finite-field PBEsol predicts that those unreacted Si-H bonds that were held in place (3 per cell) around the step O-H* + O-HfCl3* → (O)2HfCl2* + HCl (earlier: HfCl4 binds at O-H and loses Cl as HCl) on Si(100)-(2×1), with one OH and one H on each dimer, and every OH on the same side of the row (1.2 nm² cell) (remark: not checked against measurements; the product may have lower forms; each bond is taken as a local mode) has a summed infrared intensity of their stretches (after the step, field normal to the surface) of 21 km/mol.